Within r2SCAN+D3(BJ), LaH2Br (R-3m) (cell parameters taken from LaH2I) is found to have a reciprocal of the direction-averaged inverse hole effective mass of 0.600 mₑ, a C11 of 87.80 GPa, a C12 of 20.16 GPa, a C13 of -2.61 GPa and a C33 of -4.12 GPa.